Calculated properties

At the LAK on r2SCAN geometries level, SiC (polytype 4H, P63mc) with 7.6×10²⁰ cm⁻³ of V impurities at 1.56% occupancy of the Si sublattice (neutral dopant in a periodic supercell, quasi-cubic site with 4 C neighbors, undoped r2SCAN lattice parameters, C_s site symmetry, without SOC) (remark: not checked against measurements; another form is close in energy, and other methods may prefer it) shows a calculated mean energy of the lowest majority-spin V d gap level relative to the VBM of 1.09 eV, a calculated bottom of the lowest majority-spin V d level in the gap (above the valence band edge) of 1.06 eV, a calculated top of the lowest majority-spin V d level in the gap above the valence band edge of 1.12 eV, an occupancy of the lowest-lying majority-spin V d gap state of 100 % and a share on V of the lowest majority-spin V d level in the gap of 82 %.
At the TASK on r2SCAN geometries level, V-doped β-Ga₂O₃ (C2/m, 4.17% of Ga sites substituted, 1.6×10²¹ cm⁻³) (neutral dopant in a periodic supercell, site coordinated by 6 O, undoped r2SCAN lattice parameters, C_s site symmetry, without SOC) (remark: not checked against measurements) shows a calculated mean energy of the lowest majority-spin V d gap level relative to the VBM of 2.36 eV, a calculated bottom of the lowest majority-spin V d level in the gap (above the valence band edge) of 2.34 eV, a calculated top of the lowest majority-spin V d level in the gap above the valence band edge of 2.38 eV, an occupancy of the lowest-lying majority-spin V d gap state of 100 % and a share on V of the lowest majority-spin V d level in the gap of 88 %.